First-principles data

DFT-PBEsol gives P_Te (site 1 of 6) in MgCd₄HgTe₆ (Cm) (1 in 18) a substitution energy of 1.36 eV.
DFT-HSE06 gives Se_O (site 1 of 3) in α-LaB₃O₆ (1 in 36) a substitution energy of 5.64 eV.
MACE-MPA-0 (machine-learned potential) gives Cu_Ru in TiTa₃RuCo₇ (R3m) (1 in 4) a substitution energy of 0.50 eV.
DFT (LDA) predicts that Ga_Mg in Ca₂MgAg₄Al₃ (P4̄m2) (1 in 4) (remark: doubtful: it includes the strain energy of another functional's geometry) has a substitution energy of -0.08 eV.
DFT-r2SCAN gives Ga_Ge in Sc₄Ir₇Ge₆ (Im3̄m) (1 in 12) a substitution energy of 0.14 eV.
vdW-DF predicts that Se substituting for Te (site 3 of 3) in La6GeTe5 (C2/m) (1 in 15) (remark: doubtful: it includes the strain energy of another functional's geometry) has a substitution energy of -0.67 eV.
DFT-PBEsol gives Zn_Sc in rock salt ScS (Fm3̄m) (1 in 16) a substitution energy of 3.06 eV.
rMS-RPBEl gives Au_Pt in SrMg₂PtSi (I4mm) (1 in 5) (remark: doubtful: it includes the strain energy of another functional's geometry) a substitution energy of 0.20 eV.
DFT-r2SCAN gives Ga substituting for Si (5-fold site) in YIrSi3 (I4mm) (1 in 15) a substitution energy of 0.22 eV.
PET-OMat-S (machine-learned potential) predicts that In substituting for Ag in Sr7Ag3 (P63mc) (1 in 12) has a substitution energy of -0.12 eV.
SevenNet-l3i5 (machine-learned potential) gives P_Te (site 1 of 3) in MgCd₅Te₆ (P4̄m2) (1 in 12) a substitution energy of 0.98 eV.
DFT-HSE06 gives Au_Pd in MgSc₄PdCu₂ (R3̄m) (1 in 4) (remark: doubtful: it includes the strain energy of another functional's geometry) a substitution energy of 0.32 eV.